Computed values

| crystal | space group | case | method | remark | result |
|---|---|---|---|---|---|
| bare a-InGaZnO4 | - | surface Zn atom (bonded to 3 O, and to Cl of the adsorbate; 1.6 Å below the adsorbate-free surface's top heavy atom) beside intact adsorbed ZnCl2, coverage 0.86 per nm² | HSE06 ΔSCF on r²SCAN+rVV10 geometries | its lab check passed, but had no case like this; one small patch, and a learned potential made the glass; its calibration, in a metal, may not carry over | Zn 2p3/2 core ionization energy (relative to the vacuum level of the surface with no adsorbate, calibrated using one experimental peak) 1027.96 eV |
| H2O adsorbed on bare β-Si3N4(10-10) | - | coverage 0.76 per nm², intact | rev-vdW-DF2//r²SCAN+rVV10 | not checked against measurements | ΔE_ads (negative means binding) -1.34 eV |
| CO on bare tetragonal rutile TiO2(110) | - | coverage 0.87 per nm², intact | rev-vdW-DF2//r²SCAN+rVV10 | depends on the slab's thickness | ΔE_ads (negative means binding) -0.50 eV |
| amorphous InGaZnO4 with an amorphous SiO2 overlayer | - | Si atom (bonded to 1 H at 1.53 Å and 3 O at 1.60 to 1.61 Å; bonded to the added H; 1.2 Å into the amorphous SiO2 from the interface) at an O vacancy with added H (charge +1; 0.4 Å into the amorphous SiO2 from the interface) in a stack | r²SCAN ΔSCF on HSE06 geometries | atoms' shifts narrowly missed their lab check; one small model of the interface; the frozen core made Si's shifts 12% too large in test molecules | ΔEB(Si 2p) referenced to the average line position inside the a-SiO2 layer without the defect -0.35 eV |
| surface decomposition of SiFI2* to SiI2* + F* on the Si termination of NiSi2(111) | - | - | rev-vdW-DF2 | this method missed its lab check; a reactant or product has no intact minimum | forward barrier Ea,fwd, referenced to the adsorbed reactant 0.96 eV |
| α-cristobalite SiO2(101) with 4.9 single silanols per nm² | - | reaction O-InMe2* + O3 → O-InMe(OOOMe)* (oxidant's insertion; following O-H* + InMe3 → O-InMe2* + CH4; the grafted In is bonded to one O and one OH of the surface), 1.63 nm² cell | r²SCAN+rVV10 | not checked against measurements; the surface has already gained unpaired spins | reactant adsorption energy (negative if bound) -0.63 eV |
| cation-deficient wurtzite AlN with 2.08% of cation sites vacant to compensate Si on 6.25% of cation sites | - | (0001) film at +3% biaxial strain, one quasi-random Al44Si3N48 cell, single domain | PBEsol | not checked against measurements | elastic constant C11 318 GPa; elastic constant C12 93 GPa; elastic constant C13 101 GPa; elastic constant C33 255 GPa; elastic constant C44 118 GPa |
| an isolated pair of neutral Sc and La atoms | - | lowest electronic state found, relative to the separate atoms | scalar-relativistic PBE0 | not checked against measurements | two-body interaction energy at 0.3 Å separation 7555.0 eV; two-body interaction energy at 0.35 Å separation 5102.5 eV; two-body interaction energy at 0.4 Å separation 3596.6 eV; two-body interaction energy at 0.45 Å separation 2620.5 eV; two-body interaction energy at 0.5 Å separation 1919.9 eV; two-body interaction energy at 0.6 Å separation 1052.1 eV |
| Ir(C2H5)Cl2(ads) → Ir(C2H4)Cl2(ads) + H(ads) on the Ir(111) surface | - | - | r²SCAN+rVV10//rev-vdW-DF2 | the same calculation in rev-vdW-DF2 missed its lab check; further bonds break past the saddle | forward barrier Ea,fwd, referenced to the adsorbed reactant 0.03 eV |
| CH3N(CH)CH3* → N(CH3)2* + CH* on Al/Ni-terminated NiAl(110) | - | - | optB88-vdW//rev-vdW-DF2 | not checked against measurements | ΔE of reaction with adsorbates at infinite separation -0.07 eV |
| amorphous In-Zn oxide (In:Zn = 1:3) | - | In atom (bonded to 6 O; 3.13 Å from the defect) at interstitial H (charge -1; as H on metal; nearest metals Zn at 1.6 Å, Zn at 1.9 Å, In at 2.9 Å, Zn at 3.0 Å and Zn at 3.0 Å) | LAK on r²SCAN geometries | such values missed their lab check, which had only other elements; a learned potential made the glass; usually not the lowest form at this charge | C_Q (e²qQ/h) of ¹¹⁵In 236 MHz |
| amorphous HfO2 with 6.7×10¹⁴ OH/cm² | - | reaction Hf(NMe2)4 → HfC8H24N4(H)* (in which the surface's O-H bond parts, with what it took from the surface in brackets; Hf(NMe2)4 = tetrakis(dimethylamido)hafnium) at a full inhibitor layer of trichloro(propyl)silane (bound by Si(nPr)Cl3 + H* → SiC3H7Cl2* + HCl; 2.5 per nm²), 1.19 nm² cell | r²SCAN+rVV10 | one patch of a glass that a learned potential made | Bader atomic charge of the O atom taking part in the reaction, at the transition state -1.32 e; Bader atomic charge of the H atom taking part in the reaction, at the transition state 0.57 e; Bader atomic charge of the N atom taking part in the reaction, at the transition state -1.22 e |
| a-In–Ga–Zn–O with cation ratio In:Ga:Zn = 2:1:1 | - | O atom (of a hydroxyl; neighbours Ga at 2.12 Å (which has 6 O), In at 2.18 Å (6 O), In at 2.33 Å (6 O); H at 0.978 Å; 0.98 Å from the defect) at interstitial H (charge +1; as a hydroxyl; nearest metals In at 2.6 Å, In at 2.8 Å, Ga at 2.8 Å, In at 2.9 Å and Ga at 3.1 Å), 1 eV broadening, energy scale calibrated to ZnO's measured peak | r²SCAN with half a core hole | such values missed their lab check; a learned potential made the glass | leading-edge position of the O K-edge XAS at σ_abs = 0.25 Mb 533.65 eV; O K-edge XAS centroid (528–548 eV) 539.92 eV; energy of the 1st of 2 peaks in the oxygen K-edge X-ray absorption spectrum 535.8 eV; absorption peak position E_peak at the O K edge (peak 2 of 2) 537.8 eV |
| amorphous ternary oxide containing indium and zinc in a mole ratio of 1 to 1 | - | Zn atom (bonded to 4 O; 3.34 Å from the defect) at interstitial H (charge -1; as H on metal; nearest metals Zn at 1.7 Å, In at 1.8 Å, Zn at 2.5 Å, In at 2.8 Å and Zn at 3.3 Å) | LAK on r²SCAN geometries | such values missed their lab check; a learned potential made the glass; usually not the lowest form at this charge | electric quadrupole interaction constant C_Q(⁶⁷Zn) -18.0 MHz |
| gas-phase reaction Ga(NMe2)2(OH) → Ga(NMe2)2 + OH | - | - | a collision-limit estimate on r²SCAN-D4//PBE0-D3(BJ) | not checked against measurements | log₁₀ of the upper-bound high-pressure-limit rate coefficient in s⁻¹ at 200 °C -27.9; log₁₀ of the upper-bound high-pressure-limit rate coefficient in s⁻¹ at 300 °C -19.9; log₁₀ of the upper-bound high-pressure-limit rate coefficient in s⁻¹ at 400 °C -14.3 |
| the gas-phase reaction SbH2(nPr) → SbH2 + nPr | - | - | CCSD(T)//PBE0-D3(BJ) | - | bond dissociation enthalpy, ΔH_298 230.2 kJ mol⁻¹ |
| anatase cell of 8 TiO2 units with 1 Zn and 2 Sb occupying Ti positions | - | lowest arrangement found, stress-free, space group P2, the ideal anatase cell's axes a ≤ b | LDA | the same calculation in PBEsol on the r2SCAN+rVV10 structure missed its lab check | optical dielectric constant ε_opt (E ∥ a) 5.60; electronic dielectric constant ε∞ along b 5.60; clamped-ion dielectric constant in the c direction 5.32 |
| scission of surface-bound C2H2 to 2 surface CH on the silicon-terminated (112) facet of tetragonal MoSi2 | - | - | RPBE//rev-vdW-DF2 | not checked against measurements; the surface itself rearranges | ΔE of reaction with adsorbates at infinite separation -0.54 eV |
| alumina (Al2O3) | R-3c | (10-10) surface, corundum-type structure, 12.4 Å slab, relaxed in the 1×1 cell, cut between atomic planes 1.15 Å apart, with O outermost on both sides, for the Al atom 0.53 Å below the outermost atom | r²SCAN | may depend on the slab's thickness | outward relaxation relative to the bulk-terminated position -0.27 Å; lateral atomic relaxation from the bulk-truncated position 0.13 Å; q_Bader 2.46 e; d_min(Al-O) 1.719 Å |
| MnP-type NiSi(010) capped with a thin melt-quenched Al2O3 layer | - | layer of 48 atoms per nm², mean of 2 samples, 114 Å² surface cell | LAK + Boltzmann transport | the same calculation in r2SCAN missed its lab check on pure metals; a learned potential made the layer | degree of diffuse electron scattering, 1 - p (0 when purely specular) 0.916; excess resistivity × film thickness per surface, thick-film limit, mean over current directions 19.92 μΩ cm nm; resistivity size-effect coefficient per surface, Δρ × t, thick-film limit, transport along [100] 15.71 μΩ cm nm; resistivity size-effect coefficient per surface, Δρ × t, thick-film limit, transport along [001] 24.13 μΩ cm nm |
| native-oxide model for ruthenium consisting of a disordered RuO2 layer on Ru(0001) with 3.8 OH per square nanometre | - | reaction [C6H6N]* + HfCl4 → Cl* + [C6H6N]HfCl3 at a full inhibitor layer of aniline (bound by aniline + OH* → C6H6N* + H2O; 3.8 per nm²), 1.57 nm² cell | rev-vdW-DF2//r²SCAN+rVV10 | not checked against measurements; its electronic state is in doubt; one patch of a glass that a learned potential made | reaction energy including product desorption, relative to the separated reactants 0.84 eV |
| ordered In0.75Al0.25As | P-43m | Fe on the Al site (Fe_Al), an ordered alloy | r²SCAN+rVV10 with HSE06 band edges | this method missed its lab check on levels | zero-phonon line (ZPL) for hole capture at q = -1 0.84 eV; relaxation energy for hole capture in charge state -1 0.07 eV; PL FWHM (300 K, hole capture, initial charge -1) 0.14 eV |
| clean Si(100)-p(2×2) surface with asymmetric dimers | - | N atom (bonded to 2 C and Ta; one of 3 alike) of intact adsorbed Ta(NMe2)5, coverage 0.85 per nm² | HSE06 ΔSCF on r²SCAN+rVV10 geometries | its lab check passed, but had no case like this; partly dissociated, with a bond stretched by over 18%; at best metastable, as a reacted form is lower; less sure, as electrons probably drifted into a level that the hole pulls down | N 1s core ionization energy (relative to the vacuum level of the surface with no adsorbate, calibrated using one experimental peak) 404.96 eV |
| AlF3/α-AlF3(01-12) with one AlF3 unit added | - | reaction Al* + 3 F* + 2 Ga(NMe2)3(g) → AlF(NMe2)2(g) + 2 GaF(NMe2)2(g) at the added Al atom (originally bonded to 5 F), 1.92 nm² cell | rev-vdW-DF2//r²SCAN+rVV10 | r2SCAN+rVV10 missed its lab check on which materials etch | net reaction energy per atom removed 3.38 eV |
| AlHI(a) → AlI(a) + H(a) on the Al-terminated (001) face of θ-CuAl2 | - | - | rev-vdW-DF2 | - | stretched Al-H bond length in the TS geometry (bond breaking) 2.72 Å; absolute value of the transition-state imaginary frequency, frozen slab 77 cm⁻¹; net Bader charge of the adsorbate at the transition state -0.84 e; zero-point energy contribution to the forward activation barrier -0.04 eV |
| bare Rh(111) slab | - | surface Rh atom (bonded to 9 Rh, and to N of the adsorbate; 0.1 Å above the adsorbate-free surface's top heavy atom; one of 3 alike) beside adsorbed atomic N, coverage 1.01 per nm² | r²SCAN on r²SCAN+rVV10 geometries | - | Q_Bader of Rh (ground state) 0.19 e; Bader charge on core-ionised Rh, counting the hole's positive charge 0.05 e |
| Bi_Se in free-standing puckered monolayer SnSe | - | - | r²SCAN+rVV10 | a lower bound, as the guest's own compounds aren't counted; not checked against measurements | zero-charge defect formation energy, tin-rich growth conditions, solid Bi as reference phase 1.31 eV; zero-charge defect formation energy, selenium-rich growth conditions, solid Bi as reference phase 1.96 eV |
| step NbI5* + H* → NbI4* + HI* on NbSi2(10-12) with Si termination | - | - | harmonic transition-state theory on optB88-vdW//rev-vdW-DF2 | the same calculation in rev-vdW-DF2 missed its lab check on barriers; the surface itself rearranges; further bonds break past the saddle | log10 of the backward rate constant in site⁻¹ s⁻¹ at 300 °C and unit coverages 3.9 |
| the gas-phase reaction MoO2Br2 + Si(NH2)4 → MoO(NHSi(NH2)3)(OH)Br2 | - | second reactant: a molecular model of an amino group; surface modeled: silicon nitride | transition-state theory with Eckart tunneling on PBE0-D3(BJ)//ωB97X-D3(BJ) (ωB97X-V for some structures) | not checked against measurements; another of the model's groups binds in the highest saddle, which may lie too low | log₁₀ of the second-order rate constant (cm³ molecule⁻¹ s⁻¹) in the infinite-pressure limit at 100 °C -22.1; log₁₀ of the second-order rate constant (cm³ molecule⁻¹ s⁻¹) in the infinite-pressure limit at 200 °C -20.8; log₁₀ of the second-order rate constant (cm³ molecule⁻¹ s⁻¹) in the infinite-pressure limit at 300 °C -19.9; log₁₀ of the second-order rate constant (cm³ molecule⁻¹ s⁻¹) in the infinite-pressure limit at 400 °C -19.3 |
| gas-phase dissociation CuCl(C2Me2) → Cu(C2Me2) + Cl | - | C2Me2: 2-butyne | r²SCAN-D4//ωB97X-D3(BJ) | not checked against measurements | BDE(0 K) 5.18 eV |
| polar o-HfO2 (Pca2_1) with a cation sublattice that is 12.5% Mo and 6.25% vacant, the vacancies compensating the Mo | - | stress-free, one quasi-random Hf26Mo4O64 cell, single domain, axis 1 the long one and 3 along the polarization as counted from fluorite | LDA | not checked against measurements | elastic constant C44 74 GPa; elastic constant C55 68 GPa; elastic constant C66 107 GPa |
| aluminum nitride (AlN) | - | N-site vacancy (V_N), net spin 1 μB at charge +2 and 0 μB at charge +1 | DD-r²SCAN | such values missed their lab check | vertical emission energy for radiative capture of an electron by the defect in charge state +2 3.84 eV; vertical photoionisation energy for electron release from charge state +1 6.24 eV; vertical transition energy for radiative hole capture, initial charge state +1 0.40 eV; vertical absorption energy for exciting a valence band electron to the defect at charge +2 2.81 eV |